With r²SCAN, we obtain for Y8Zn2In (C2/m, monoclinic) an Y 4d partial density of states at the Fermi level per eV per Y atom of 0.90, a Zn 3d partial density of states at the Fermi level per eV per Zn atom of 0.011, an In 5s partial density of states at the Fermi level per eV per In atom of 0.021 and an In 5p partial density of states at the Fermi level per eV per In atom of 0.41.
With r2SCAN+U, we obtain for Sr2NiO3F (I4mm) a Sr 4d partial density of states at the Fermi level per eV per Sr atom of 0.020, a Ni 3d partial density of states at the Fermi level per eV per Ni atom of 0.31, an O 2p partial density of states at the Fermi level per eV per O atom of 0.41 and a F 2p partial density of states at the Fermi level per eV per F atom of 0.015.
With r2SCAN+rVV10, we obtain for Hg2CrTa2Se6 (C2/m, monoclinic) a Hg 5d partial density of states at the Fermi level per eV per Hg atom of 0.001, a Cr 3d partial density of states at the Fermi level per eV per Cr atom of 0.19, a Ta 5d partial density of states at the Fermi level per eV per Ta atom of 0.76 and a Se 4p partial density of states at the Fermi level per eV per Se atom of 0.089.
With r2SCAN+rVV10, we obtain for BaPdPtBi2 (P21/m, monoclinic) a Ba 5d partial density of states at the Fermi level per eV per Ba atom of 0.46, a Pd 4d partial density of states at the Fermi level per eV per Pd atom of 0.20, a Pt 5d partial density of states at the Fermi level per eV per Pt atom of 0.42, a Bi 6s partial density of states at the Fermi level per eV per Bi atom of 0.038 and a Bi 6p partial density of states at the Fermi level per eV per Bi atom of 0.50.
Calculations on NbW2Se4S2 (R3m, rhombohedral) with r2SCAN+rVV10 yield a Nb 4d partial density of states at the Fermi level per eV per Nb atom of 1.63, a W 5d partial density of states at the Fermi level per eV per W atom of 0.15, a Se 4p partial density of states at the Fermi level per eV per Se atom of 0.031 and a S 3p partial density of states at the Fermi level per eV per S atom of 0.20.
With r²SCAN, we obtain for Th2Ni17 (P63/mmc, hexagonal) a Th 6d partial density of states at the Fermi level per eV per Th atom of 0.31, a Th 5f partial density of states at the Fermi level per eV per Th atom of 0.11 and a Ni 3d partial density of states at the Fermi level per eV per Ni atom of 1.08.
With r²SCAN, we obtain for CaPd4Si12 (Im-3, cubic) a Ca 3d partial density of states at the Fermi level per eV per Ca atom of 0.22, a Pd 4d partial density of states at the Fermi level per eV per Pd atom of 0.092 and a Si 3p partial density of states at the Fermi level per eV per Si atom of 0.52.
With r²SCAN, we obtain for CaAuZnGe2 (I-4m2, tetragonal) a Ca 3d partial density of states at the Fermi level per eV per Ca atom of 0.18, an Au 5d partial density of states at the Fermi level per eV per Au atom of 0.085, a Zn 3d partial density of states at the Fermi level per eV per Zn atom of 0.009, a Ge 4s partial density of states at the Fermi level per eV per Ge atom of 0.031 and a Ge 4p partial density of states at the Fermi level per eV per Ge atom of 0.26.
Calculations on Mg5Pd2Sn2 (Cmce, orthorhombic) with r²SCAN yield a Pd 4d partial density of states at the Fermi level per eV per Pd atom of 0.18, a Sn 5s partial density of states at the Fermi level per eV per Sn atom of 0.072 and a Sn 5p partial density of states at the Fermi level per eV per Sn atom of 0.51.
Calculations on Ta4Nb5Pd (P4/mmm, tetragonal) with r²SCAN yield a Ta 5d partial density of states at the Fermi level per eV per Ta atom of 0.86, a Nb 4d partial density of states at the Fermi level per eV per Nb atom of 1.06 and a Pd 4d partial density of states at the Fermi level per eV per Pd atom of 0.37.
Calculations on Ba8IrPt2 (C2/m) with r²SCAN yield a Ba 5d partial density of states at the Fermi level per eV per Ba atom of 0.64, an Ir 5d partial density of states at the Fermi level per eV per Ir atom of 0.14 and a Pt 5d partial density of states at the Fermi level per eV per Pt atom of 0.047.
Calculations on Al2SbO6 (P42/mnm, tetragonal) with r²SCAN yield an Al 3p partial density of states at the Fermi level per eV per Al atom of 0.005, a Sb 5s partial density of states at the Fermi level per eV per Sb atom of 0.00, a Sb 5p partial density of states at the Fermi level per eV per Sb atom of 0.013 and an O 2p partial density of states at the Fermi level per eV per O atom of 0.60.
Calculations on Sc5Te4 (I4/m, tetragonal) with r2SCAN+rVV10 yield a Sc 3d partial density of states at the Fermi level per eV per Sc atom of 1.06, a Te 5s partial density of states at the Fermi level per eV per Te atom of 0.005 and a Te 5p partial density of states at the Fermi level per eV per Te atom of 0.081.
With r²SCAN, we obtain for BaCa3Au2 (C2/m, monoclinic) a Ba 5d partial density of states at the Fermi level per eV per Ba atom of 0.98, a Ca 3d partial density of states at the Fermi level per eV per Ca atom of 0.51 and an Au 5d partial density of states at the Fermi level per eV per Au atom of 0.029.
With r2SCAN+rVV10, we obtain for YMgBi2 (P4/nmm, tetragonal) an Y 4d partial density of states at the Fermi level per eV per Y atom of 0.51, a Bi 6s partial density of states at the Fermi level per eV per Bi atom of 0.021 and a Bi 6p partial density of states at the Fermi level per eV per Bi atom of 0.17.
With r²SCAN, we obtain for Y2IrSi (Amm2, orthorhombic) an Y 4d partial density of states at the Fermi level per eV per Y atom of 0.56, an Ir 5d partial density of states at the Fermi level per eV per Ir atom of 0.37 and a Si 3p partial density of states at the Fermi level per eV per Si atom of 0.45.
Calculations on LaNi4P2 (P42/mnm, tetragonal) with r²SCAN yield a La 5d partial density of states at the Fermi level per eV per La atom of 0.51, a La 4f partial density of states at the Fermi level per eV per La atom of 0.079, a Ni 3d partial density of states at the Fermi level per eV per Ni atom of 1.03 and a P 3p partial density of states at the Fermi level per eV per P atom of 0.51.
With r²SCAN, we obtain for Li4Pt2CdZn (P-4m2, tetragonal) a Pt 5d partial density of states at the Fermi level per eV per Pt atom of 0.14, a Cd 4d partial density of states at the Fermi level per eV per Cd atom of 0.007 and a Zn 3d partial density of states at the Fermi level per eV per Zn atom of 0.007.
Calculations on Zr2Mn3Ge (C2/m, monoclinic) with r²SCAN yield a Zr 4d partial density of states at the Fermi level per eV per Zr atom of 0.77, a Mn 3d partial density of states at the Fermi level per eV per Mn atom of 0.70, a Ge 4s partial density of states at the Fermi level per eV per Ge atom of 0.013 and a Ge 4p partial density of states at the Fermi level per eV per Ge atom of 0.16.
With r²SCAN, we obtain for Mo2MnGaN (P4/mmm) a Mo 4d partial density of states at the Fermi level per eV per Mo atom of 0.89, a Mn 3d partial density of states at the Fermi level per eV per Mn atom of 0.46, a Ga 4s partial density of states at the Fermi level per eV per Ga atom of 0.018, a Ga 4p partial density of states at the Fermi level per eV per Ga atom of 0.16 and a N 2p partial density of states at the Fermi level per eV per N atom of 0.048.
With r²SCAN, we obtain for SrAu3Ge (I4mm, tetragonal) a Sr 4d partial density of states at the Fermi level per eV per Sr atom of 0.37, an Au 5d partial density of states at the Fermi level per eV per Au atom of 0.10, a Ge 4s partial density of states at the Fermi level per eV per Ge atom of 0.082 and a Ge 4p partial density of states at the Fermi level per eV per Ge atom of 0.64.
Calculations on AgMnTe3 (R-3, rhombohedral) with r2SCAN+rVV10 yield an Ag 4d partial density of states at the Fermi level per eV per Ag atom of 0.16, a Mn 3d partial density of states at the Fermi level per eV per Mn atom of 0.27, a Te 5s partial density of states at the Fermi level per eV per Te atom of 0.013 and a Te 5p partial density of states at the Fermi level per eV per Te atom of 0.68.
Calculations on Zr4N (Cmce, orthorhombic) with r²SCAN yield a Zr 4d partial density of states at the Fermi level per eV per Zr atom of 0.58 and a N 2p partial density of states at the Fermi level per eV per N atom of 0.062.
With r²SCAN, we obtain for Hf6Zr2N (Fm-3m, cubic) a Hf 5d partial density of states at the Fermi level per eV per Hf atom of 0.80, a Zr 4d partial density of states at the Fermi level per eV per Zr atom of 1.11 and a N 2p partial density of states at the Fermi level per eV per N atom of 0.046.